Simulation summary

- CoSi2 in Fm-3m, cleavage through a sheet of Ga on Si sites in the (111) plane, fluorite-type structure, 2.05 Ga per nm² or 1 per 4 primitive cells of the plane, neutral cell, cut between atomic planes 1.53 Å apart, with Si outermost on both sides: PBEsol on rescaled r2SCAN geometries (remark: not checked against measurements) change in the relaxed work of separation per Ga atom (its segregation energy from the crystal to the new surface, negative if it embrittles) -0.39 eV, relative change in the relaxed work of separation (from the pure crystal's) -3.7 %, relaxed work of separation (both faces together) 3.29 J/m²